Calculated properties

Ba2Pt7Al12 [P-6]
functional: r2SCAN meta-GGA
formation energy from the elements: -0.95 eV atom⁻¹

SrCuOsO5 [C2/c, No. 15]
functional: r2SCAN meta-GGA
formation energy from the elements: -1.60 eV atom⁻¹

C8H12N12 [P2_1/c, No. 14]
functional: r2SCAN+rVV10
formation energy from the elements: 0.18 eV atom⁻¹

AuAlAt4 [I-4]
functional: r2SCAN+rVV10
formation energy from the elements: -0.27 eV atom⁻¹

VCoCuGa [F-43m, No. 216]
functional: r2SCAN meta-GGA
formation energy from the elements: -0.12 eV atom⁻¹

Rb2NpBr4F2 [C2/m]
functional: r2SCAN+rVV10
formation energy from the elements: -2.46 eV atom⁻¹

BaZnSn2F8 [P-1, No. 2]
functional: r2SCAN+rVV10
formation energy from the elements: -2.89 eV atom⁻¹

Sc6Ni5Ru [Cmmm, No. 65]
functional: r2SCAN meta-GGA
formation energy from the elements: -0.50 eV atom⁻¹